DFT results

formula	space group	system	theory	remark	indium-115 isotropic HFC constant [MHz]	b(¹¹⁵In) (A∥ = a + 2b) [MHz]
bixbyite indium oxide	#206	gallium on the indium site paired with gallium on the indium site, charge +1, spin 1/2, on the In site with 6 O at a mean 2.18 Å and the In site with 6 O at a mean 2.19 Å, about C1 symmetry, nucleus: In with 6 O at 2.13 to 2.27 Å, 4.78 Å from the atom with the most spin	PBEsol on HSE06 geometries	the isotropic part lacks core polarization	-58.7	2.94